{"formula": "antifluorite Li2Te", "sg": "Fm-3m", "xc": "PBEsol+SOC", "harmonic mean of the directional hole effective masses [m₀]": 0.405}